At the PBEsol level, NiTaSi [F-43m, No. 216] (same cell size and shape as VNiSi) shows a lowest zone-centre optic mode frequency (negative when imaginary) of 289.8 cm^-1.

According to r²SCAN, wurtzite GaN [P63mc] (+1% biaxial strain in the (0001) plane) has a lowest zone-centre optic mode frequency (negative when imaginary) of 143.7 cm^-1, an orientationally averaged electronic relative permittivity ε_r,∞ of 5.487 and an orientationally averaged refractive index in the long-wavelength limit of 2.342. Experimentally, unstrained GaN (P63mc) has an electronic permittivity of 5.35. Experimentally, unstrained GaN (wurtzite, P63mc) has a refractive index of 2.6 (at 360 nm, near band-gap wavelength).

At the MACE-MPA-0+D3(BJ) (machine-learned potential) level, ZrHf3O8 [P-43m, No. 215] shows a lowest zone-centre optic mode frequency (negative when imaginary) of -128.7 cm^-1.

At the PET-OMat-S (machine-learned potential) level, VFeBa2O6 [Pmm2, No. 25] shows a lowest zone-centre optic mode frequency (negative when imaginary) of -336.9 cm^-1.

At the LDA level, α-SnS [Pnma, No. 62] (-1.2% equibiaxial strain in (100)) shows a lowest zone-centre optic mode frequency (negative when imaginary) of 42.09 cm^-1.

At the optB88-vdW level, Ge2SSe [Pmn21, No. 31] shows a lowest zone-centre optic mode frequency (negative when imaginary) of 28.22 cm^-1.

According to PET-MAD-S 1.6 (machine-learned potential), β-tin Si [I41/amd, No. 141] has a lowest zone-centre optic mode frequency (negative when imaginary) of 91.98 cm^-1.

According to PBE, Sr3CdNb2O9 [P-3m1] has a lowest zone-centre optic mode frequency (negative when imaginary) of -158.6 cm^-1.

At the PET-MAD-S 1.6 (machine-learned potential) level, TiPbO3 [Pm-3m, No. 221] (same cell size and shape as PbSnO3) shows a lowest zone-centre optic mode frequency (negative when imaginary) of -311.1 cm^-1.

According to optB88-vdW, Janus SnSSe [P3m1, No. 156] has a lowest zone-centre optic mode frequency (negative when imaginary) of 131.5 cm^-1.

At the MACE-MPA-0 (machine-learned potential) level, Al8P7As [Pmm2, No. 25] shows a lowest zone-centre optic mode frequency (negative when imaginary) of 90.90 cm^-1.

According to PET-OMAD-S (machine-learned potential), Hg3CdS3Te [P3m1, No. 156] has a lowest zone-centre optic mode frequency (negative when imaginary) of 17.02 cm^-1.

According to SevenNet-l3i5 (machine-learned potential), SnZrS4 [Pc, No. 7] has a lowest zone-centre optic mode frequency (negative when imaginary) of 49.35 cm^-1.

At the PET-OMat-S (machine-learned potential) level, TiTa5C3N3 [Imm2, No. 44] shows a lowest zone-centre optic mode frequency (negative when imaginary) of 128.8 cm^-1.

At the GFN1-xTB (tight binding) level, In2PAs [P3m1, No. 156] shows a lowest zone-centre optic mode frequency (negative when imaginary) of 31.02 cm^-1.

At the r²SCAN level, LiAgCl2 [Pmn21] shows a lowest zone-centre optic mode frequency (negative when imaginary) of 19.09 cm^-1, an orientationally averaged electronic relative permittivity ε_r,∞ of 2.958 and an orientationally averaged refractive index in the long-wavelength limit of 1.720.

According to r²SCAN, a nanosheet of NbS2 has a lowest zone-centre optic mode frequency (negative when imaginary) of 189.7 cm^-1.

According to PET-OMat-S (machine-learned potential), MoCaSr2O6 [Fm-3m, No. 225] (at 1.5 GPa) has a lowest zone-centre optic mode frequency (negative when imaginary) of -174.1 cm^-1.

At the PET-OMAD-S (machine-learned potential) level, SnPb3Se2Te2 [C2/m] shows a lowest zone-centre optic mode frequency (negative when imaginary) of 18.95 cm^-1.

At the MACE-MPA-0 (machine-learned potential) level, Pt6AgIn [P4/mmm] shows a lowest zone-centre optic mode frequency (negative when imaginary) of 64.30 cm^-1.

At the SevenNet-0 (machine-learned potential) level, Ti3WO8 [C222, No. 21] shows a lowest zone-centre optic mode frequency (negative when imaginary) of 66.95 cm^-1.

At the PBEsol level, rutile GeO2 [P42/mnm, No. 136] ([110], [001] shear strain component = +2.25%) shows a lowest zone-centre optic mode frequency (negative when imaginary) of 148.7 cm^-1.

At the PET-OMat-S (machine-learned potential) level, Sn6SSe2Te3 [C2/m, No. 12] shows a lowest zone-centre optic mode frequency (negative when imaginary) of -47.35 cm^-1.

At the PET-OMat-S (machine-learned potential) level, tausonite (TiSrO3) (-1.5% [001] uniaxial strain, lateral dimensions fixed) shows a lowest zone-centre optic mode frequency (negative when imaginary) of -126.7 cm^-1.